Computed values

low-density amorphous InGaZnO4 (5.24 g/cm³), O atom (of a hydroxyl; neighbours Ga at 1.86 Å (which has 4 O), Zn at 1.92 Å (4 O); H at 0.982 Å; 0.98 Å from the defect) at interstitial H (charge +1; as a hydroxyl; nearest metals Ga at 2.4 Å, Zn at 2.4 Å, In at 3.1 Å, Ga at 3.3 Å and Ga at 3.3 Å); r2SCAN ΔSCF (remark: a learned potential made the glass; without the cell's charged background, about 0.2 eV higher per unit of positive charge); core-level O 1s binding-energy shift (relative to its element's mean in the defect-free film) 1.60 eV
amorphous 2:1:2 indium-gallium-zinc oxide, O atom (neighbours In at 2.09 Å (which has 6 O), In at 2.09 Å (4 O), In at 2.10 Å (6 O); 2.4 Å from the defect) at interstitial H (charge -1; as H on metal; nearest metals Ga at 1.7 Å, Ga at 1.8 Å, In at 2.7 Å, Zn at 3.0 Å and Ga at 3.3 Å); LAK ΔSCF on r2SCAN geometries (remark: not checked against measurements; a learned potential made the glass; usually not the lowest form at this charge; without the cell's charged background, about 0.2 eV higher per unit of positive charge); core-level O 1s binding-energy shift (relative to its element's mean in the defect-free film) -0.74 eV
bixbyite In2O3 [Ia-3], F on O's site next to Ga on In's site, charge +1, on the In site with 6 O at 2.13 to 2.23 Å, atom: O with 1 Ga at 2.00 Å and 3 In at 2.22 to 2.30 Å, 2.0 Å from the defect; r2SCAN ΔSCF (remark: such values missed their lab check); core-level O 1s binding-energy shift (relative to the perfect crystal) 0.57 eV; initial-state part of the O 1s shift (relative to the perfect crystal) 0.61 eV; final-state (screening) part of the O 1s shift (relative to the perfect crystal) -0.04 eV
amorphous Al2O3 on amorphous In3GaZn2O8, O atom (bonded to 1 H at 0.97 Å, 1 Al at 1.96 Å and 2 In at 2.19 to 2.46 Å; bonded to the added H; 0.5 Å into the amorphous Al2O3 from the interface) at interstitial H (charge +1; 1.2 Å into the amorphous Al2O3 from the interface) in a stack; HSE06 ΔSCF (remark: atoms' shifts narrowly missed their lab check; one small model of the interface; includes a wider rearrangement of the stack; includes this model's interface dipole); core-level O 1s binding-energy shift (relative to the mean line inside the amorphous In3GaZn2O8 without the defect) 2.11 eV
(101) surface of α-cristobalite SiO2 with a single-silanol density of 4.9 nm⁻², O atom (in C9H17HfN2O3; bonded to H and O; donating an H bond to O) of the adsorbed product of the step O-Hf(C5H5)(NMe2)2* + O3 → O-Hf(C5H5)(NMe2)(NMeCH2-OOOH)* (earlier: HfCp(NMe2)3 binds at O-H and loses NMe2 as HNMe2), coverage 0.61 per nm²; HSE06 ΔSCF on r2SCAN+rVV10 geometries (remark: not checked against measurements; the product may have lower forms; less sure, as electrons probably drifted into a level that the hole pulls down); core-level O 1s binding-energy shift (relative to O bonded to O in gaseous O3) -2.51 eV
HfO2 on InAs(001) with In termination, O atom (bonded to 1 Hf at 1.93 Å and 1 In at 2.02 Å with an angle of 128°; at the interface) in a stack; HSE06 ΔSCF (remark: atoms' shifts narrowly missed their lab check; one small model of the interface); core-level O 1s binding-energy shift (relative to the mean line inside the amorphous HfO2) -1.51 eV
HfO2 on InP(001) with In termination, O atom (bonded to 3 Hf at 2.13 to 2.20 Å and 1 In at 2.27 Å; 2.3 Å into the amorphous HfO2 from the interface) in a stack; HSE06 ΔSCF (remark: atoms' shifts narrowly missed their lab check; one small model of the interface); core-level O 1s binding-energy shift (relative to the mean line inside the amorphous HfO2) -0.31 eV
SiO2-covered Si(001) (model #3), O atom (bonded to 2 Si at 1.60 Å with an angle of 162°; 3.2 Å from the defect's centre; 2.2 Å into the amorphous SiO2 from the interface) at a Si dangling bond (backed by three Si) with added F (charge 0; 0.1 Å into the Si from the interface) in a stack; r2SCAN ΔSCF on HSE06 geometries (remark: atoms' shifts narrowly missed their lab check; one small model of the interface); core-level O 1s binding-energy shift (relative to the mean line inside the amorphous SiO2 without the defect) -0.18 eV
clean MgO(100), O atom (bonded to H and C, and to Mg of the surface) of intact adsorbed HCOOH, coverage 0.71 per nm²; PBEsol ΔSCF on r2SCAN+rVV10 geometries (remark: not checked against measurements; at best metastable, as a reacted form is lower); core-level O 1s binding-energy shift (relative to O bonded to H and C in gaseous HCOOH) -3.54 eV
monoclinic HfO2(001) on amorphous SiO2, O atom (bonded to 1 Si at 1.71 Å and 2 Hf at 2.10 to 2.12 Å; 2.1 Å from the defect's centre; 0.5 Å into the monoclinic HfO2 from the interface) at an O vacancy (charge +2; 2.6 Å into the monoclinic HfO2 from the interface) in a stack; HSE06 ΔSCF (remark: atoms' shifts narrowly missed their lab check; one small model of the interface); core-level O 1s binding-energy shift (relative to the mean line inside the monoclinic HfO2 without the defect) 1.84 eV
monoclinic HfO2, nearest-neighbor F_O–V_Hf pair, charge -3, on the O site with 3 Hf at 2.04 to 2.14 Å, atom: O with 2 Hf at 1.92 to 1.98 Å, 2.2 Å from the defect; r2SCAN ΔSCF (remark: such values missed their lab check); core-level O 1s binding-energy shift (relative to the same site in the perfect crystal) -1.56 eV; core-level O 1s binding-energy shift (relative to the mean over O's sites in the perfect crystal) -1.80 eV; initial-state part of the O 1s shift (relative to the same site in the perfect crystal) -1.44 eV; final-state (screening) part of the O 1s shift (relative to the same site in the perfect crystal) -0.12 eV
amorphous In-Ga-Zn oxide (In:Ga:Zn = 3:1:2), O atom (of those within 4 Å) whose 1s level changes most at an O vacancy (charge 0); HSE06 ΔSCF on r2SCAN geometries (remark: not checked against measurements; a learned potential made the glass; some sites may ionize in a larger cell; some sites include a lasting rearrangement of the glass); core-level O 1s binding-energy shift (relative to its element's mean in the defect-free film, mean over 18 sites) -0.05 eV; core-level O 1s binding-energy shift (relative to its element's mean in the defect-free film, lowest of 18 sites) -0.56 eV; core-level O 1s binding-energy shift (relative to its element's mean in the defect-free film, highest of 18 sites) 0.60 eV; scatter (1σ) of the core-level O 1s binding-energy shift (over 18 sites) 0.35 eV; core-level O 1s binding-energy shift (relative to its element's mean in the defect-free film, mean over the 3 sites where it's bonded to 3 In and 1 Zn) -0.31 eV; core-level O 1s binding-energy shift (relative to its element's mean in the defect-free film, mean over the 3 sites where it's bonded to 1 In, 1 Ga and 2 Zn) 0.06 eV
amorphous 1:3:2 indium-gallium-zinc oxide, O atom (neighbours Ga at 1.86 Å (which has 4 O), Ga at 1.92 Å (5 O), In at 2.13 Å (5 O)), defect-free, quenched sample 7; r2SCAN ΔSCF (remark: not checked against measurements; a learned potential made the glass); core-level O 1s binding-energy shift (relative to its element's mean in the defect-free film) 0.10 eV
amorphous SiO2 with an amorphous Al2O3 overlayer, O atom (bonded to 1 Si at 1.73 Å and 2 Al at 1.83 to 1.85 Å; 4.2 Å from the defect's centre; 1.3 Å into the amorphous Al2O3 from the interface) at an O vacancy with added H (charge -1; 1.2 Å into the amorphous Al2O3 from the interface) in a stack; HSE06 ΔSCF (remark: atoms' shifts narrowly missed their lab check; one small model of the interface; atoms move off their sites); core-level O 1s binding-energy shift (relative to the same atom without the defect) -0.97 eV
amorphous indium zinc oxide with an atomic In:Zn ratio of 1:3, O atom (neighbours Zn at 1.89 Å (which has 4 O), Zn at 1.98 Å (5 O), In at 2.13 Å (6 O), In at 2.22 Å (4 O); 3.19 Å from the defect) at an O vacancy (charge 0; the missing O was bonded to 2 In and 2 Zn; nearest metals Zn at 1.5 Å, In at 1.9 Å, In at 2.4 Å, Zn at 2.6 Å and Zn at 3.0 Å); r2SCAN ΔSCF (remark: not checked against measurements; a learned potential made the glass; it may ionize in a larger cell; includes a lasting rearrangement of the glass); core-level O 1s binding-energy shift (relative to its element's mean in the defect-free film) -0.32 eV
amorphous InGaZnO4 with an amorphous SiO2 overlayer, O atom (bonded to 1 H at 1.01 Å, 1 Ga at 1.90 Å and 1 In at 2.17 Å; bonded to the added H; 6.8 Å into the amorphous InGaZnO4 from the interface) at an O vacancy with added H (charge +3; 6.3 Å into the amorphous InGaZnO4 from the interface) in a stack; r2SCAN ΔSCF on HSE06 geometries (remark: atoms' shifts narrowly missed their lab check; one small model of the interface; includes a wider rearrangement of the stack; atoms move off their sites; the passivant doesn't stay bonded at the defect); core-level O 1s binding-energy shift (relative to the same atom without the defect) 2.63 eV
GaN(0001) with an overlayer of Al2SiO5, O atom (bonded to 1 Al at 1.72 Å and 1 Ga at 1.83 Å with an angle of 127°; 1.0 Å into the amorphous Al2SiO5 from the interface at the Ga face (0001) of GaN) in a stack; HSE06 ΔSCF (remark: atoms' shifts narrowly missed their lab check; one small model of the interface); core-level O 1s binding-energy shift (relative to the mean line inside the amorphous Al2SiO5) -1.84 eV
a-Al2O3 with Mo(110) top and bottom electrodes, O atom (bonded to 4 Al at 1.90 to 2.06 Å; 3.7 Å into the amorphous Al2O3 from the electrode's outer plane) in a stack; LAK ΔSCF on r2SCAN geometries (remark: atoms' shifts narrowly missed their lab check; one small model of the interface; the stack has a lower, rebuilt form; the shift's zero is unsure by a few tenths of an eV); core-level O 1s binding-energy shift (relative to the mean line 3 to 5.5 Å from the metal in the amorphous Al2O3) 0.23 eV
stack of HfO2 (monoclinic, (010) orientation) between TiN(001) electrodes with its oxygen content raised by 3.7 atoms/nm², O atom (bonded to 3 Hf at 2.02 to 2.16 Å; 2.7 Å from the defect's centre; 4.4 Å into the monoclinic HfO2(010) from the electrode's outer plane) at C on O's site (2.2 Å into the monoclinic HfO2(010) from the electrode's outer plane) in a stack; r2SCAN ΔSCF (remark: atoms' shifts narrowly missed their lab check; one small model of the interface; the shift's zero is unsure by a few tenths of an eV); core-level O 1s binding-energy shift (relative to the mean line 3 to 5.5 Å from the metal in the monoclinic HfO2(010) without the defect) -0.63 eV
HfO2/SiO2 on Si0.75Ge0.25(001) pseudomorphically strained to Si, O atom (bonded to 3 Hf at 2.08 to 2.16 Å; 4.3 Å into the amorphous HfO2 from the SiO2/HfO2 interface nearest the channel's upper face) in a stack; r2SCAN ΔSCF on HSE06 geometries (remark: atoms' shifts narrowly missed their lab check; one small model of the interface; the alloy is an ordered stand-in; a final state kept from drawing electrons into an empty level; includes this model's interface dipole); core-level O 1s binding-energy shift (relative to the mean line inside the amorphous SiO2 on the channel's upper face) -1.67 eV
bare CoSi2(111) slab whose topmost trilayer is Si–Co–Si, O atom (bonded to C; O-C 1.18 Å) of intact adsorbed CoCp(CO)2, coverage 0.91 per nm²; PBEsol ΔSCF on r2SCAN+rVV10 geometries (remark: not checked against measurements; partly dissociated, with a bond stretched by over 18%); core-level O 1s binding-energy shift (relative to O bonded to C in gaseous CoCp(CO)2, after adding the adsorbate-free surface's work function) -2.62 eV
bare Rh(111), O atom (bonded to 3 Rh of the surface; one of 2 alike) of the adsorbed product of the step O2 → O* + O* (O2 dissociates at its O-O bond), coverage 1.01 per nm²; r2SCAN ΔSCF on r2SCAN+rVV10 geometries (remark: not checked against measurements; the product may have lower forms); core-level O 1s binding-energy shift (relative to O bonded to 2 H in gaseous H2O, after adding the adsorbate-free surface's work function) -5.00 eV; initial-state part of the O 1s shift (relative to O bonded to 2 H in gaseous H2O, after adding the adsorbate-free surface's work function) 1.77 eV; final-state (screening) part of the O 1s shift (relative to O bonded to 2 H in gaseous H2O, after adding the adsorbate-free surface's work function) -6.77 eV
pristine (010) facet of Pnma NiSi (smallest lattice constant b), O atom (bonded to C) of intact adsorbed CO2, coverage 0.89 per nm²; RPBE ΔSCF on r2SCAN+rVV10 geometries (remark: not checked against measurements; the thin slab distorts; the surface is metastable, as it has a lower form); core-level O 1s binding-energy shift (relative to O bonded to C in gaseous CO2, after adding the adsorbate-free surface's work function) -6.14 eV
Al2O3 on GaAs(001) with As termination, O atom (bonded to 2 Al at 1.66 to 1.67 Å with an angle of 167°; 4.7 Å into the amorphous Al2O3 from the interface) in a stack; HSE06 ΔSCF (remark: atoms' shifts narrowly missed their lab check; one small model of the interface); core-level O 1s binding-energy shift (relative to the mean line inside the amorphous Al2O3) -1.08 eV
amorphous indium zinc oxide with an atomic In:Zn ratio of 1:1, O atom (of a hydroxyl; neighbours In at 2.14 Å (which has 6 O), In at 2.19 Å (6 O), In at 2.39 Å (6 O); H at 0.989 Å; 0.99 Å from the defect) at an O vacancy holding two H (charge +2; as one H on metal and a hydroxyl; the missing O was bonded to 4 In; nearest metals In at 2.0 Å, In at 2.1 Å, In at 2.4 Å, In at 2.6 Å and In at 3.5 Å); LAK ΔSCF on r2SCAN geometries (remark: a learned potential made the glass; without the cell's charged background, about 0.2 eV higher per unit of positive charge); core-level O 1s binding-energy shift (relative to its element's mean in the defect-free film) 1.47 eV
amorphous gallium zinc oxide with an atomic Ga:Zn ratio of 5:1, O atom (neighbours Ga at 1.85 Å (which has 4 O), Ga at 1.96 Å (4 O), Zn at 2.01 Å (4 O), Ga at 2.25 Å (5 O); 3.12 Å from the defect) at an O vacancy (charge +2; the missing O was bonded to 1 Ga and 2 Zn; nearest metals Ga at 2.3 Å, Zn at 2.9 Å, Ga at 2.9 Å, Zn at 2.9 Å and Ga at 3.3 Å); LAK ΔSCF on r2SCAN geometries (remark: not checked against measurements; a learned potential made the glass; without the cell's charged background, about 0.2 eV higher per unit of positive charge); core-level O 1s binding-energy shift (relative to its element's mean in the defect-free film) 0.75 eV
amorphous In-Ga-Zn oxide (In:Ga:Zn = 2:1:1), O atom (neighbours Ga at 1.83 Å (which has 4 O), Ga at 1.91 Å (5 O), In at 2.07 Å (6 O)), defect-free, quenched sample 6; LAK ΔSCF on r2SCAN geometries (remark: not checked against measurements; a learned potential made the glass); core-level O 1s binding-energy shift (relative to its element's mean in the defect-free film) 0.47 eV
α-Al2O3 [R-3c], Ru on Al's site, charge -1, atom: O with 3 Al at 1.80 to 1.92 Å and 1 Ru at 2.07 Å, 2.1 Å from the defect; HSE06 ΔSCF on r2SCAN geometries (remark: such values missed their lab check); core-level O 1s binding-energy shift (relative to the perfect crystal) -0.91 eV
amorphous 3:1:1 indium-gallium-zinc oxide, O atom (of a hydroxyl; neighbours In at 2.20 Å (which has 5 O), In at 2.21 Å (6 O), In at 2.38 Å (6 O); H at 1.009 Å; 1.01 Å from the defect) at interstitial H (charge +1; as a hydroxyl; nearest metals In at 2.6 Å, In at 2.6 Å, In at 2.8 Å, In at 2.9 Å and In at 3.1 Å); r2SCAN ΔSCF (remark: a learned potential made the glass; without the cell's charged background, about 0.2 eV higher per unit of positive charge); core-level O 1s binding-energy shift (relative to its element's mean in the defect-free film) 1.54 eV
Ga2O3 in the amorphous state, O atom (neighbours Ga at 1.86 Å (which has 4 O), Ga at 1.89 Å (5 O), Ga at 1.98 Å (4 O); 2.69 Å from the defect) at interstitial H (charge -1; as H on metal; nearest metals Ga at 1.6 Å, Ga at 2.3 Å, Ga at 2.6 Å, Ga at 2.7 Å and Ga at 3.1 Å); r2SCAN ΔSCF (remark: not checked against measurements; a learned potential made the glass; usually not the lowest form at this charge; includes a lasting rearrangement of the glass; without the cell's charged background, about 0.2 eV higher per unit of positive charge); core-level O 1s binding-energy shift (relative to its element's mean in the defect-free film) 0.24 eV
amorphous In2O3 with an amorphous HfO2 overlayer, O atom (bonded to 2 In at 2.03 to 2.21 Å and 1 Hf at 2.04 Å; 1.0 Å into the amorphous In2O3 from the interface) in a stack; HSE06 ΔSCF (remark: atoms' shifts narrowly missed their lab check; one small model of the interface); core-level O 1s binding-energy shift (relative to the mean line inside the amorphous In2O3) -0.21 eV
amorphous In-Ga oxide (In:Ga = 3:1), O atom (of a hydroxyl; neighbours Ga at 1.91 Å (which has 5 O), Ga at 1.95 Å (5 O); H at 0.978 Å; 0.98 Å from the defect) at interstitial H (charge +1; as a hydroxyl; nearest metals Ga at 2.4 Å, In at 2.5 Å, Ga at 2.5 Å, In at 2.6 Å and In at 3.3 Å); r2SCAN ΔSCF (remark: a learned potential made the glass; without the cell's charged background, about 0.2 eV higher per unit of positive charge); core-level O 1s binding-energy shift (relative to its element's mean in the defect-free film) 1.54 eV